[r2SCAN+rVV10] Hf₃GeO₈ [I4̄2m]: modulus of rigidity (G) = 61 GPa, elastic modulus (E) = 167 GPa
[r2SCAN+U] Sr2CrSbO6 [C2/m]: B_0 = 171 GPa
[r2SCAN meta-GGA] layered perovskite VSr₂O₄: modulus of rigidity (G) = 79 GPa, elastic modulus (E) = 201 GPa
[r2SCAN meta-GGA] SnGaCo₂ [Fm3̄m], (210) facet: workfunction = 4.4 eV